Computed values

At the DFT (r2SCAN) level, one F atom replacing one O atom in a-InGaZnO4 at a reduced density of 5.24 g/cm³ (original O-site coordination: 1 Ga + 2 In at 1.87, 2.11 and 2.15 Å, respectively) (remark: a learned potential made the glass; not checked against measurements; one site in one model) shows a reaction energy of filling the O vacancy (negative if favourable) (from ½F2, charge 0 when empty and +1 when filled, Fermi level at the conduction band minimum) of -4.23 eV and a reaction energy of filling the O vacancy (negative if favourable) (from ½F2, charge +2 when empty and +1 when filled, Fermi level at the conduction band minimum) of -4.39 eV.